DFT results

When triclinic MoCaON2 (space group P1) is calculated with r2SCAN, the elastic constant (C24) is 42.0 GPa, the elastic constant (C25) is -7.2 GPa, the elastic constant (C26) is -9.9 GPa, the elastic constant (C34) is 19.0 GPa, the elastic constant (C35) is -22.4 GPa and the elastic constant (C36) is -6.7 GPa.

We ran r2SCAN on Ca3Ag2Ga4 (space group C2/m) and found that its elastic constant (C44) is 39.5 GPa, its elastic constant (C55) is 31.6 GPa, its elastic constant (C66) is 39.2 GPa, its elastic constant (C15) is -13.0 GPa, its elastic constant (C25) is -4.8 GPa and its elastic constant (C35) is -15.0 GPa.

We ran r2SCAN+U on monoclinic UScO4 (space group P2_1/c) and found that its elastic constant (C44) is 95.3 GPa, its elastic constant (C55) is 75.3 GPa, its elastic constant (C66) is 124 GPa, its elastic constant (C15) is 46.9 GPa, its elastic constant (C25) is -0.8 GPa and its elastic constant (C35) is 48.5 GPa.

When SrRhPtSn2 (space group P4/nmm) is calculated with r2SCAN, the elastic constant (C11) is 144 GPa, the elastic constant (C12) is 66.1 GPa, the elastic constant (C13) is 83.3 GPa, the elastic constant (C33) is 145 GPa, the elastic constant (C44) is 37.9 GPa and the elastic constant (C66) is 41.7 GPa.

When hexagonal MnCsI3 (space group P6_3/mmc) is calculated with r2SCAN+U+rVV10, the elastic constant (C11) is 30.6 GPa, the elastic constant (C12) is 10.3 GPa, the elastic constant (C13) is 6.0 GPa, the elastic constant (C33) is 34.9 GPa and the elastic constant (C44) is 1.6 GPa.

We ran r2SCAN on tetragonal PtPdRhCr (space group P4mm) and found that its elastic constant (C11) is 408 GPa, its elastic constant (C12) is 82.7 GPa, its elastic constant (C13) is 154 GPa, its elastic constant (C33) is 311 GPa, its elastic constant (C44) is 117 GPa and its elastic constant (C66) is 63.7 GPa.

We ran r2SCAN on tetragonal Al5V4Ti (space group P4/mmm) and found that its elastic constant (C11) is 266 GPa, its elastic constant (C12) is 4.6 GPa, its elastic constant (C13) is 70.4 GPa, its elastic constant (C33) is 211 GPa, its elastic constant (C44) is 130 GPa and its elastic constant (C66) is 3.2 GPa.

When trigonal ordered Hf1.5Zr0.5SnC (space group P3m1) is calculated with r2SCAN, the elastic constant (C11) is 254 GPa, the elastic constant (C12) is 65.5 GPa, the elastic constant (C13) is 102 GPa, the elastic constant (C33) is 260 GPa, the elastic constant (C44) is 101 GPa and the elastic constant (C14) is -0.6 GPa.

We ran r2SCAN on monoclinic ordered Y3SiTe0.5S1.5 (space group C2/m) and found that its elastic constant (C11) is 168 GPa, its elastic constant (C12) is 31.6 GPa, its elastic constant (C13) is 31.0 GPa, its elastic constant (C22) is 138 GPa, its elastic constant (C23) is 59.9 GPa and its elastic constant (C33) is 138 GPa.

We ran r2SCAN on rhombohedral AgCu8Ca3 (space group R3m) and found that its elastic constant (C11) is 118 GPa, its elastic constant (C12) is 65.7 GPa, its elastic constant (C13) is 62.4 GPa, its elastic constant (C33) is 120 GPa, its elastic constant (C44) is 23.1 GPa and its elastic constant (C14) is 1.3 GPa.

When spinel In2CdSe4 (space group Fd-3m) is calculated with r2SCAN+rVV10, the elastic constant (C11) is 74.3 GPa, the elastic constant (C12) is 58.0 GPa and the elastic constant (C44) is 32.1 GPa.

We ran r2SCAN+rVV10 on CuC10O2N2H8S2 (space group P-1) and found that its elastic constant (C45) is -5.0 GPa, its elastic constant (C46) is -7.0 GPa and its elastic constant (C56) is 3.8 GPa.

We ran r2SCAN+rVV10 on C24H24N4O4Si (space group P-1) and found that its elastic constant (C45) is -1.1 GPa, its elastic constant (C46) is 0.7 GPa and its elastic constant (C56) is 0.5 GPa.

When tetragonal SnPt2MgSr (space group I-4m2) is calculated with r2SCAN, the elastic constant (C11) is 114 GPa, the elastic constant (C12) is 70.1 GPa, the elastic constant (C13) is 79.9 GPa, the elastic constant (C33) is 145 GPa, the elastic constant (C44) is 30.3 GPa and the elastic constant (C66) is 29.2 GPa.

When hexagonal Cr3Ti2Si (space group P6_3/mmc) is calculated with r2SCAN, the elastic constant (C11) is 282 GPa, the elastic constant (C12) is 166 GPa, the elastic constant (C13) is 132 GPa, the elastic constant (C33) is 378 GPa and the elastic constant (C44) is 78.7 GPa.

When Sc5HfN5 (space group C2/m) is calculated with r2SCAN, the elastic constant (C44) is 147 GPa, the elastic constant (C55) is 138 GPa, the elastic constant (C66) is 148 GPa, the elastic constant (C15) is 3.3 GPa, the elastic constant (C25) is 0.2 GPa and the elastic constant (C35) is -2.7 GPa.

We ran r2SCAN on monoclinic Cs2Cu(SeO4)2·4H2O (space group P2_1/c) and found that its elastic constant (C46) is -2.1 GPa.

When monoclinic V2Cu2O7 (space group C2/m) is calculated with r2SCAN, the elastic constant (C11) is 26.6 GPa, the elastic constant (C12) is 19.0 GPa, the elastic constant (C13) is 36.3 GPa, the elastic constant (C22) is 189 GPa, the elastic constant (C23) is 85.3 GPa and the elastic constant (C33) is 152 GPa.

When Ca5Si2N6 (space group C2/c) is calculated with r2SCAN, the elastic constant (C44) is 57.2 GPa, the elastic constant (C55) is 62.9 GPa, the elastic constant (C66) is 59.2 GPa, the elastic constant (C15) is -7.7 GPa, the elastic constant (C25) is 0.5 GPa and the elastic constant (C35) is -28.3 GPa.

We ran r2SCAN on orthorhombic Na2SiP2 (space group Ibam) and found that its elastic constant (C11) is 44.7 GPa, its elastic constant (C12) is 38.0 GPa, its elastic constant (C13) is 14.5 GPa, its elastic constant (C22) is 59.5 GPa, its elastic constant (C23) is 11.3 GPa and its elastic constant (C33) is 84.9 GPa.

We ran r2SCAN on orthorhombic CuSmSrS3 (space group Pnma) and found that its elastic constant (C11) is 116 GPa, its elastic constant (C12) is 25.7 GPa, its elastic constant (C13) is 38.0 GPa, its elastic constant (C22) is 135 GPa, its elastic constant (C23) is 36.0 GPa and its elastic constant (C33) is 78.9 GPa.

We ran r2SCAN on La2Zr3Zn2 (space group R3m) and found that its elastic constant (C11) is 123 GPa, its elastic constant (C12) is 52.5 GPa, its elastic constant (C13) is 32.3 GPa, its elastic constant (C33) is 97.4 GPa, its elastic constant (C44) is 27.3 GPa and its elastic constant (C14) is 8.7 GPa.

When monoclinic Bi2PtPdSr (space group P2_1/m) is calculated with r2SCAN+rVV10, the elastic constant (C11) is 105 GPa, the elastic constant (C12) is 65.2 GPa, the elastic constant (C13) is 72.0 GPa, the elastic constant (C22) is 101 GPa, the elastic constant (C23) is 67.5 GPa and the elastic constant (C33) is 101 GPa.

We ran r2SCAN on tetragonal AlAuZr6 (space group P4/mmm) and found that its elastic constant (C11) is 153 GPa, its elastic constant (C12) is 83.4 GPa, its elastic constant (C13) is 89.3 GPa, its elastic constant (C33) is 154 GPa, its elastic constant (C44) is 55.1 GPa and its elastic constant (C66) is 49.8 GPa.

When tetragonal IrFe4MnSi2 (space group P-4m2) is calculated with r2SCAN, the elastic constant (C11) is 343 GPa, the elastic constant (C12) is 75.1 GPa, the elastic constant (C13) is 174 GPa, the elastic constant (C33) is 224 GPa, the elastic constant (C44) is 128 GPa and the elastic constant (C66) is 15.6 GPa.

We ran r2SCAN on ScAu3 (space group Pmmn) and found that its elastic constant (C11) is 208 GPa, its elastic constant (C12) is 100 GPa, its elastic constant (C13) is 95.9 GPa, its elastic constant (C22) is 160 GPa, its elastic constant (C23) is 120 GPa and its elastic constant (C33) is 225 GPa.

When monoclinic HfAg2Te3 (space group P2_1/m) is calculated with r2SCAN+rVV10, the elastic constant (C11) is 31.2 GPa, the elastic constant (C12) is 14.6 GPa, the elastic constant (C13) is 13.4 GPa, the elastic constant (C22) is 79.9 GPa, the elastic constant (C23) is 18.2 GPa and the elastic constant (C33) is 50.6 GPa.

When pyrochlore Sn2Pr2O7 is calculated with r2SCAN, the elastic constant (C11) is 295 GPa, the elastic constant (C12) is 120 GPa and the elastic constant (C44) is 95.3 GPa.

When trigonal PtRh2Ru2 (space group P-3m1) is calculated with r2SCAN, the elastic constant (C11) is 540 GPa, the elastic constant (C12) is 186 GPa, the elastic constant (C13) is 171 GPa, the elastic constant (C33) is 532 GPa, the elastic constant (C44) is 119 GPa and the elastic constant (C14) is 19.6 GPa.

We ran r2SCAN on tetragonal Sn4In2PdSr2 (space group I4/mmm) and found that its elastic constant (C11) is 62.9 GPa, its elastic constant (C12) is 51.1 GPa, its elastic constant (C13) is 38.3 GPa, its elastic constant (C33) is 82.7 GPa, its elastic constant (C44) is 13.3 GPa and its elastic constant (C66) is 12.8 GPa.

We ran r2SCAN on Y5Sn2Ge2 (space group Cmce) and found that its elastic constant (C11) is 151 GPa, its elastic constant (C12) is 31.5 GPa, its elastic constant (C13) is 31.2 GPa, its elastic constant (C22) is 114 GPa, its elastic constant (C23) is 34.4 GPa and its elastic constant (C33) is 117 GPa.

When Tm2Al3Si2 (space group C2/m) is calculated with r2SCAN, the elastic constant (C44) is 95.6 GPa, the elastic constant (C55) is 72.2 GPa, the elastic constant (C66) is 72.8 GPa, the elastic constant (C15) is 5.0 GPa, the elastic constant (C25) is 4.5 GPa and the elastic constant (C35) is 3.7 GPa.